With PBEsol on r²SCAN+rVV10 geometries, we obtain for a PbZr0.5Ti0.5O3(001) thin-film capacitor (polar tetragonal P4mm phase) with TiN(001) electrodes at zero bias (short circuit) (16 cation planes thick, ending in (Zr,Ti)O2 below and PbO above, ordered alloy, rock-salt TiN strained to fit the film, abrupt single-domain model) (remark: not checked against measurements; the electrode is strained by up to 5.5%; sensitive to spin; a band edge may be pinned at the Fermi level; carriers spilled into the film in r2SCAN+rVV10, so barriers and fields reflect a pinned band edge, not the interface; electrons in the film probably pin an interface's barrier) a difference in average electron barrier height of the two interfaces (polarization up minus down) of 0.37 eV.
Calculations on a wurtzite Al0.67Sc0.33N(0001) capacitor with short-circuited Pt(111) electrodes (8 cation planes thick, ordered alloy with zigzag chains of the rarer cation, fcc Pt strained to fit the film, abrupt single-domain model, with Mo in place of the metal of the electrode's first plane at its top interface) with TASK on r²SCAN+rVV10 geometries (remark: not checked against measurements; an electrode reconstructed) yield a difference in average electron barrier height of the two interfaces (polarization up minus down) of 0.15 eV.
Calculations on an MFM capacitor of wurtzite-structure Al0.67Sc0.33N (0001) on Mo(110) and under Al(111), with the electrodes shorted (8 cation planes thick, ordered alloy with zigzag chains of the rarer cation, bcc Mo and fcc Al strained to fit the film, abrupt single-domain model) with TASK on r²SCAN+rVV10 geometries (remark: not checked against measurements; an electrode reconstructed) yield a difference in average electron barrier height of the two interfaces (polarization up minus down) of -0.15 eV.
Calculations on a ferroelectric Pca2_1 Hf0.5Zr0.5O2(001) film sandwiched between Ti-terminated TiN(111) electrodes under short-circuit conditions (8 cation planes thick, ordered alloy, rock-salt TiN strained to fit the film, abrupt single-domain model, polarization counted from cubic fluorite, with Nb in place of the metal of the electrode's first plane at its top interface) with LDA on r²SCAN+rVV10 geometries (remark: not checked against measurements) yield a difference in average electron barrier height of the two interfaces (polarization up minus down) of 0.61 eV and an energy of the up-polarized state relative to the down-polarized state of -0.23 J m-2.